Simulation summary

formula  symmetry  functional  cell volume per atom [Å³/atom]
Sc2IrCu  Fm-3m  r²SCAN  17
Sc3Te4  Pbam  r²SCAN+rVV10  28
SrPdBi  P-6m2  r²SCAN+rVV10  27
Zr4AsP2  Cmcm  r²SCAN  20
K2SrMnBr6  P2_1/c  r²SCAN+U+rVV10  32
NaAc(CO3)2  Pmc2_1  r²SCAN  13
V6Cr5Ga  Immm  r²SCAN  13
K2UOS3  Immm  r²SCAN+rVV10  25